Computed values

[r2SCAN] Si5C4Ge in No. 119: formation energy = -0.04 eV/atom
[optB88-vdW] Ti2NbCN2 in Imm2: formation energy = -1.47 eV/atom
[TPSS] Ba2BiTaO6 in Fm-3m: formation energy = -2.59 eV/atom
[PET-OMAD-S (machine-learned potential)] HfSi3C2Ge2 in P3m1: formation energy = 0.09 eV/atom
[LDA] Bi4SbO4I in No. 12 (remark: doubtful: it includes the strain energy of another functional's geometry): formation energy = -1.14 eV/atom
[r2SCAN] W2F5 in No. 74 (remark: doubtful: it includes the strain energy of another functional's geometry): formation energy = -1.45 eV/atom
[SevenNet-0 (machine-learned potential)] ilmenite NaNbO3: formation energy = -2.45 eV/atom; vs lab value: NaNbO3 (Pbcm): formation enthalpy -1315.9 kJ/mol (298 K)
[SevenNet-l3i5+D3(BJ) (machine-learned potential)] PBr3 in No. 173: formation energy = -0.58 eV/atom
[MACE-MPA-0 (machine-learned potential)] LiAgSn in No. 194: formation energy = -0.24 eV/atom
[SevenNet-l3i5 (machine-learned potential)] CdHg4Te5 in No. 44: formation energy = -0.23 eV/atom
[PBEsol] Pb3C2Ge in No. 44: formation energy = 1.13 eV/atom
[PBEsol] YbMn2SbBi in No. 156: formation energy = -0.14 eV/atom
[AM05] HfZr2NbO8 in No. 25 (remark: doubtful: it includes the strain energy of another functional's geometry): formation energy = -3.12 eV/atom
[PBE+U] Sr4VTaO8 in No. 65: formation energy = -3.23 eV/atom
[MACE-MPA-0 (machine-learned potential)] Lu2CoIn3 in No. 194: formation energy = -0.23 eV/atom
[r2SCAN] Au2AgIn in No. 38: formation energy = -0.14 eV/atom